Computed values

compound  symmetry  system  method  result  experiment
B20 NiSi  P213  Cu substituting for Ni, 25% Cu  rSCAN  density of electronic states g(E) within roughly 0.4 eV on either side of the Fermi level 0.393 states/eV per atom  -
zinc-blende CdS  F-43m  (110) surface, 18.7 Å film  r²SCAN  E_vac − E_VBM 6.26 eV  CdS (phase not stated): ionisation energy = 6.7 eV (single crystal, (110) face, 1x1 surface)
monoclinic SnGe3TeSe3  Pm  neutral selenium monovacancy (V_Se) (next to 3 Ge), 32-atom supercell  rVV10  mean outward NN displacement Δr around the defect -0.420 Å; greatest distance moved by any host atom 0.642 Å  -
6H-ZnS  -  -  PBE+D3(BJ)  theoretical largest energy gap near the Fermi level 2.494 eV; theoretical occupied-unoccupied gap 2.494 eV  band gap = 3.84 eV (6H)